rSCAN gives BaCo2Cl6 in P-31m a computed energy band gap of 0.0 eV.

PET-OMat-S (machine-learned potential) gives SrCaMgAl7 in P-4m2 a bulk elastic modulus of 50 GPa.